DFT results

1. amorphous indium-gallium oxide (1:5 In:Ga), Ga atom (bonded to 4 O; 2.33 Å from the defect) at an O vacancy with two H 4.0 and 5.8 Å away (charge +2; as one H on metal and a hydroxyl; the missing O was bonded to 3 Ga; the metals nearest to the vacant site are Ga at 2.1 Å, Ga at 2.2 Å, Ga at 2.6 Å, Ga at 2.8 Å and Ga at 3.0 Å): HSE06 on r2SCAN geometries (remark: such values missed their lab check; a learned potential made the glass; includes a lasting rearrangement of the glass) ⁷¹Ga quadrupolar coupling constant C_Q 27.7 MHz
2. amorphous gallium-zinc oxide (5:1 Ga:Zn), Ga atom (bonded to 4 O at 1.78 to 1.91 Å), quenched structure 4, no defects: LAK on r2SCAN geometries (remark: such values missed their lab check; a learned potential made the glass) ⁷¹Ga quadrupolar coupling constant C_Q -22.5 MHz
3. amorphous gallium-zinc oxide (2:1 Ga:Zn), Ga atom (bonded to 4 O; 3.93 Å from the defect) at an O vacancy holding two H (charge +2; as one H on metal and a hydroxyl; the missing O was bonded to 2 Ga and 2 Zn; nearest metals Ga at 1.9 Å, Zn at 1.9 Å, Ga at 2.4 Å, Zn at 2.5 Å and Zn at 3.3 Å): HSE06 on r2SCAN geometries (remark: such values missed their lab check; a learned potential made the glass; the sign means little, as η is near 1) ⁷¹Ga quadrupolar coupling constant C_Q -14.6 MHz